First-principles data

Calculations on the gas-phase dissociative electron attachment e⁻ + SnH3(vinyl) → SnH2(vinyl)⁻ + H with PBE0-D3(BJ)//ωB97X-D3(BJ) (remark: not checked against measurements) yield a 0 K thermochemical threshold energy of 1.26 eV.
With B2GP-PLYP-D3(BJ)//ωB97X-D3(BJ), we obtain for the gas-phase dissociative ionization e⁻ + Nb(NMe2) → Nb + NMe2⁺ + 2 e⁻ (remark: not checked against measurements; a ground state's spin is unsure; the ion is taken intact, though it has a lower isomer) a 0 K thermochemical threshold energy of 12.39 eV.
With r2SCAN-D4//ωB97X-D3(BJ), we obtain for the gas-phase dissociative ionization e⁻ + Rh(CO)(PH3) → Rh(PH3) + CO⁺ + 2 e⁻ (remark: not checked against measurements) a 0 K thermochemical threshold energy of 15.86 eV.
With CCSD(T)//ωB97X-D3(BJ), we obtain for electron-induced dipolar dissociation (DD) of an isolated SeI molecule into Se⁺ and I⁻ (remark: not checked against measurements) a 0 K thermochemical threshold energy of 8.53 eV.
Calculations on the gas-phase ion-pair formation e⁻ + Al(MeCp) → Al⁺ + MeCp⁻ + e⁻ with B2GP-PLYP-D3(BJ)//ωB97X-D3(BJ) (remark: not checked against measurements) yield a 0 K thermochemical threshold energy of 8.15 eV.
With r2SCAN-D4//ωB97X-D3(BJ), we obtain for the gas-phase dissociative electron attachment e⁻ + GeMe2I → GeMe2 + I⁻ (remark: not checked against measurements; a structure keeps a stray imaginary mode) a 0 K thermochemical threshold energy of -0.86 eV.
With ωB97M-V//ωB97X-D3(BJ), we obtain for dissociative electron ionisation of an isolated AlCl(PH3) molecule into Al(PH3)⁺, atomic chlorine and 2 outgoing electrons (remark: not checked against measurements) a 0 K thermochemical threshold energy of 10.32 eV.
With r2SCAN-D4//ωB97X-D3(BJ), we obtain for the gas-phase dissociative ionization e⁻ + SiMe3(acac) → SiMe2(acac) + CH3⁺ + 2 e⁻ (acac: acetylacetonato) (remark: not checked against measurements) a 0 K thermochemical threshold energy of 11.68 eV.
Calculations on dissociative electron ionisation of an isolated SbFBr molecule into SbBr⁺, atomic fluorine and 2 outgoing electrons with PBE0-D3(BJ)//ωB97X-D3(BJ) (remark: not checked against measurements) yield a 0 K thermochemical threshold energy of 12.46 eV.
With ωB97M-V//ωB97X-D3(BJ), we obtain for the gas-phase dissociative electron attachment e⁻ + AlF3(NCMe) → AlF2(NCMe)⁻ (as loosely held pieces) + F (NCMe: acetonitrile) (remark: not checked against measurements) a 0 K thermochemical threshold energy of 5.33 eV.
Calculations on gas-phase negative ion formation via e⁻ + MoO2(OH)2 → MoO(OH)2 + O⁻ with r2SCAN-D4//ωB97X-D3(BJ) (remark: not checked against measurements; a ground state's spin is unsure) yield a 0 K thermochemical threshold energy of 5.38 eV.
With ωB97M-V//ωB97X-D3(BJ), we obtain for H⁻ formation from gaseous SiHFI2 by electron-induced ion-pair dissociation, leaving SiFI2⁺ (remark: not checked against measurements) a 0 K thermochemical threshold energy of 10.50 eV.
Calculations on the gas-phase dissociative electron attachment e⁻ + TaF2Cl2 → TaF2Cl + Cl⁻ with CCSD(T)//ωB97X-D3(BJ) (remark: not checked against measurements) yield a 0 K thermochemical threshold energy of 0.57 eV.
Calculations on the gas-phase dissociative ionization e⁻ + AlH2(NEt2) → AlH2 + NEt2⁺ (rearranged) + 2 e⁻ with PBE0-D3(BJ)//ωB97X-D3(BJ) (remark: not checked against measurements) yield a 0 K thermochemical threshold energy of 8.95 eV.
With B2GP-PLYP-D3(BJ)//ωB97X-D3(BJ), we obtain for the gas-phase dissociative ionization e⁻ + PtMe(cod) → PtMe⁺ + cod + 2 e⁻ (cod: 1,5-cyclooctadiene) (remark: not checked against measurements; lacks the spin-orbit correction) a 0 K thermochemical threshold energy of 11.41 eV.
With B2GP-PLYP-D3(BJ)//ωB97X-D3(BJ), we obtain for the gas-phase dissociative ionization e⁻ + W(C6H6) → W + C6H6⁺ + 2 e⁻ (remark: not checked against measurements; a ground state's spin is unsure) a 0 K thermochemical threshold energy of 11.62 eV.
Calculations on the reaction GeBr3(g) + e⁻ → GeBr2⁻(g) + Br(g) with PBE0-D3(BJ)//ωB97X-D3(BJ) (remark: not checked against measurements) yield a 0 K thermochemical threshold energy of -0.04 eV.
With B2GP-PLYP-D3(BJ)//ωB97X-D3(BJ), we obtain for the gas-phase dissociative ionization e⁻ + Sn(SH)4 → Sn(SH)3⁺ + SH + 2 e⁻ (remark: not checked against measurements) a 0 K thermochemical threshold energy of 10.02 eV.
Calculations on the gas-phase dissociative ionization e⁻ + GeH2(OH)2 → GeH2(OH) + OH⁺ + 2 e⁻ with ωB97M-V//ωB97X-D3(BJ) (remark: not checked against measurements) yield a 0 K thermochemical threshold energy of 17.39 eV.
Calculations on the gas-phase electron-impact dissociative ionization GeHCl + e⁻ → H⁺ + GeCl + 2e⁻ with ωB97M-V//ωB97X-D3(BJ) (remark: not checked against measurements) yield a 0 K thermochemical threshold energy of 16.22 eV.
Calculations on the gas-phase dissociative electron attachment e⁻ + AsCl2(SMe) → AsCl(SMe) + Cl⁻ with B2GP-PLYP-D3(BJ)//ωB97X-D3(BJ) (remark: not checked against measurements) yield a 0 K thermochemical threshold energy of -0.36 eV.
With ωB97M-V//ωB97X-D3(BJ), we obtain for the gas-phase dissociative electron attachment e⁻ + WHF4 → WF4⁻ + H (remark: not checked against measurements) a 0 K thermochemical threshold energy of 0.24 eV.
Calculations on dissociative electron capture by gaseous ZrO(OH) to form the ZrO⁻ anion and neutral OH with CCSD(T)//ωB97X-D3(BJ) (remark: not checked against measurements) yield a 0 K thermochemical threshold energy of 3.92 eV.
With ωB97M-V//ωB97X-D3(BJ), we obtain for the gas-phase dissociative electron attachment e⁻ + 4-ClC6H4NH2 → C6H4Cl (SMILES Clc1cc[c]cc1) + NH2⁻ (parent molecule: 4-chloroaniline) (remark: not checked against measurements) a 0 K thermochemical threshold energy of 3.84 eV.